amorphous InGaZnO4 of low density (4.75 g/cm³), Ga atom (bonded to 4 O and 1 H; to 4 O without the defect; 2.00 Å from the defect) at interstitial H (charge -1; as H on metal; nearest metals Ga at 1.6 Å, Ga at 2.0 Å, Ga at 2.8 Å, Zn at 3.3 Å and In at 3.4 Å); r2SCAN (remark: such values missed their lab check; a learned potential made the glass; usually not the lowest form at this charge); ⁷¹Ga C_Q: -16.5 MHz; asymmetry parameter of the nuclear quadrupole interaction: 0.31